First-principles data

r²SCAN gives the neutral F(i) defect in rhombohedral sodium niobate in R3c (40-atom cell) a largest displacement of a host atom of 1.103 Å.
r²SCAN gives the neutral V(Ag) defect in Sc6CoAg2 in Amm2 (27-atom cell) a largest displacement of a host atom of 0.465 Å.